Calculated properties

When Ga on the Cu site (Ga_Cu) in stannite HgCu2SiTe4 (1 in 8) is calculated with HSE06 (remark: doubtful: it includes the strain energy of another functional's geometry), the substitution energy is 1.78 eV.